When ThPb [P4/mmm, no. 123] is calculated with PET-OMat-S (machine-learned potential), the E_f is -0.28 eV/atom.

We ran PBEsol on Cu₂CdGeS₂Te₂ [Ama2, no. 40] and found that its E_f is -0.21 eV/atom.

When Co₇Ni [I4/mmm, no. 139] is calculated with r2SCAN, the E_f is -0.01 eV/atom.

When W₃Pt [Pm3̄n, no. 223] is calculated with r²SCAN-L, the E_f is 0.07 eV/atom.

We ran PBEsol on K₂AgCoCl₆ [P3̄m1, no. 164] and found that its E_f is -1.15 eV/atom.

When Hf3Au5 [P4/mmm] is calculated with LDA (remark: doubtful: it includes the strain energy of another functional's geometry), the E_f is -0.61 eV/atom.

When Sc₃TaCo₄ [P4/mmm, no. 123] is calculated with OFR2 (remark: doubtful: it includes the strain energy of another functional's geometry), the E_f is -0.29 eV/atom.

When A15 Mo3Pt [Pm-3n] is calculated with HSE06 (remark: doubtful: it includes the strain energy of another functional's geometry), the E_f is -0.06 eV/atom.

When Cr2C [Pnnm] is calculated with r²SCAN-L (remark: doubtful: it includes the strain energy of another functional's geometry), the E_f is -0.06 eV/atom.

When Ge₂Mg₂S₃Te [Cm, no. 8] is calculated with PET-MAD-S 1.6 (machine-learned potential), the E_f is -0.79 eV/atom.

We ran MACE-MPA-0 (machine-learned potential) on Cu₄PtNi [Pm, no. 6] and found that its E_f is -0.06 eV/atom.

When Pb₅Ge₃O₈ [I4mm, no. 107] is calculated with TM (remark: doubtful: it includes the strain energy of another functional's geometry), the E_f is -1.17 eV/atom.

We ran SG4 on Cd₂SnGeP₄ [P1, no. 1] and found that its E_f is -0.01 eV/atom.

We ran r2SCAN on ZrCuAl [Imma] and found that its E_f is -0.46 eV/atom.

When V₂Ir₃Hg [P4/mmm, no. 123] is calculated with PBEsol, the E_f is -0.27 eV/atom.

We ran AM05 on UAs2 [Pnma] (remark: doubtful: it includes the strain energy of another functional's geometry) and found that its E_f is -0.50 eV/atom. In experiments on UAs2 (P4/nmm), the formation enthalpy is -252 kJ/mol (298 K).

When Au₇Ni₂In₂ [C2/m, no. 12] is calculated with r2SCAN, the E_f is 0.07 eV/atom.

When SrAu₃Ni₂ [P6/mmm, no. 191] is calculated with HSE06, the E_f is -0.25 eV/atom.

We ran RPA@r²SCAN on LiTaOsSn [F-43m] (remark: doubtful: it includes the strain energy of another functional's geometry) and found that its E_f is -0.35 eV/atom.

We ran HSE06 on YRu₄Si₆ [I4̄2m, no. 121] (remark: doubtful: it includes the strain energy of another functional's geometry) and found that its E_f is -0.69 eV/atom.

We ran PET-OMat-S (machine-learned potential) on ZnHgSeTe [Pmm2, no. 25] and found that its E_f is -0.36 eV/atom.

We ran r2SCAN on Cu₄In₃ [I4/mmm, no. 139] and found that its E_f is 0.08 eV/atom.

We ran GAM on Zr2IrNi [Amm2] (remark: doubtful: it relaxed to a cell whose proportions differ from the given one's by over 8%) and found that its E_f is -0.44 eV/atom.

When Li5AgSe4 [C2/m] is calculated with HSE06 (remark: doubtful: it includes the strain energy of another functional's geometry), the E_f is -0.93 eV/atom.